First-principles data

PBEsol gives the (010) surface of Mo2GeSi3 in Amm2 (9.1 Å film) a specific surface energy of 2.27 J m⁻².

SevenNet-l3i5 (machine-learned potential) predicts that Ru2Rh3NiAl6 in Pmmm has a volume per atom of 13.3 Å³ per atom.

revTPSS gives the tantalum tungsten titanium carbide TaWTi6C8 in P2/m (remark: doubtful: it includes the strain energy of another functional's geometry) an E_mix (ref. WTi3C4 and TaTi3C4, both R-3m) of 0.940 meV/atom.

r2SCAN+D3(BJ) predicts that S substituting for Se (site 1 of 3) in nevskite (BiSe) in P-3m1 (1 in 18) has a calculated ε(lowest unoccupied) − ε(highest occupied) of 0.000 eV.